Hg2Sr3Ba3Si (P-62m, no. 189)
functional: DFT (r2SCAN)
crystal density: 5.13 g/cm^3
cohesive energy E_c: 2.26 eV per atom

RuFeYbP2 (I-4m2, no. 119)
functional: DFT (r2SCAN)
volume per atom: 14.7 Å³ per atom

ordered Rb0.25K0.25Na0.5Te (P-6m2, no. 187)
functional: DFT (r2SCAN)
net spin moment: 0.00 μB/atom

kesterite Cu2ZnGeS4 (I-4)
functional: r²SCAN, averaged at 300 K
average hole effective mass: 0.93 m_e

CdSb2Se4 (R-3m, no. 166)
functional: DFT (r2SCAN)
high-frequency relative permittivity: 16.91

PbAl2Mg2C2 (P-3m1, no. 164), NSP calculation
functional: r²SCAN+rVV10
volume per atom: 14.9 Å³ per atom

Si2H2Te (P21/m, no. 11)
functional: r²SCAN+rVV10
net spin moment: 0.00 μB/atom

SnMg5Sb2 (R-3m, no. 166)
functional: r²SCAN+rVV10, averaged at 300 K
average hole effective mass: 0.55 m_e

Sr3As2O2Te4 (C2, no. 5)
functional: hybrid DFT (HSE06)
calculated band gap E_g: 1.86 eV

Sr2MgMoN4 (I-4)
functional: hybrid DFT (HSE06)
calculated min. direct gap: 3.43 eV

TbTl7 (Fm-3m)
functional: PBEsol, Reuss's bound at 300 K
Reuss-averaged bulk modulus at room temperature (PBEsol): 41.7 GPa

Ag3TeSe3Cl (R3m, no. 160)
functional: DD-RSH-CAM with spin-orbit coupling
calculated band gap E_g: 2.23 eV